{"compound": "tetragonal IrO2", "space_group": "P42/mnm, tetragonal", "system": "(100) surface plane, 4.5 Å thin film", "method": "PBE", "specific surface energy [J/m²]": 1.76}
{"compound": "Ga3AsSb2", "space_group": "P3m1", "system": "(11-20) surface, 4.2 Å film", "method": "PBE+D3", "electron affinity [eV]": 3.79}
{"compound": "orthorhombic HfZrSnGeO8", "space_group": "Pmmm, orthorhombic", "method": "PBE", "remark": "doubtful: it includes the strain energy of another functional's geometry", "ΔH_mix relative to HfSn2GeO8 (Pmmm) and HfZr2GeO8 (Pmmm) [meV atom⁻¹]": 1.478}
{"compound": "θ-Al2O3", "space_group": "C2/m", "system": "(110) surface, 5.7 Å film", "method": "PET-MAD-S 1.6 (machine-learned potential)", "specific surface energy [J/m²]": 1.71, "observed": "Al2O3 (phase not stated): mean surface energy 0.905 J/m² (polycrystal)"}
{"compound": "pyrite-type PtP2", "space_group": "Pa-3", "system": "neutral P vacancy, 24-atom cell", "method": "PW91", "remark": "doubtful", "total spin magnetic moment of the cell [μ_B]": 0.070, "max. atomic spin moment ms [μ_B]": 0.012}
{"compound": "TiAu", "system": "(110) film, about 7 Å thick, with Pt for the outermost Au", "method": "PBEsol", "mean nearest-neighbor separation [angstrom]": 2.612, "geometric thickness (center to center of the outermost atoms) [angstrom]": 5.632, "distance from a substituted site to the nearest host atom in the film [angstrom]": 2.470}
{"compound": "rhombohedral TiNiSi4", "space_group": "R-3m, rhombohedral", "method": "PBEsol", "atomic volume [A^3/atom]": 14.5}
{"compound": "monoclinic W2MoSi6", "space_group": "C2/m, monoclinic", "system": "(100) surface plane, 7.9 Å thin film", "method": "PBE", "work function φ [eV]": 4.49}